{"formula": "the gas-phase dissociation Mo(NtBu)2(NMe2)⁻ → Mo(NtBu)2 + NMe2⁻", "xc": "ωB97M-V//ωB97X-D3(BJ)", "remark": "not checked against measurements; a ground state's spin is unsure", "0 K dissociation energy [eV]": 4.38}